Compound; Symmetry; System; Method; Result
NiAuSn4; P4/mmm, no. 123; (101) surface plane, 14.9 Å thick; r2SCAN; "average nearest-neighbor distance 2.718 Å; extent of the slab's atomic coordinates along the surface normal 13.26 Å; shortest interatomic distance 2.591 Å"
chalcopyrite CuBSe2; I-42d, no. 122; (110) surface plane, 7.4 Å thick; HSE06; "average nearest-neighbor distance 2.103 Å; extent of the slab's atomic coordinates along the surface normal 6.739 Å; shortest interatomic distance 1.920 Å"
LuCuZnAs2; P3m1, no. 156; (11-20) surface plane, 6.0 Å thick; r2SCAN; "average nearest-neighbor distance 2.494 Å; extent of the slab's atomic coordinates along the surface normal 4.433 Å; shortest interatomic distance 2.362 Å"
HfNAt; Pmmn, no. 59; ultrathin sheet, 1L nanosheet; HSE06+D3; "average nearest-neighbor distance 2.421 Å; distance between the outermost atomic planes 6.382 Å; cell parameter a 3.731 Å; lattice constant b 4.081 Å"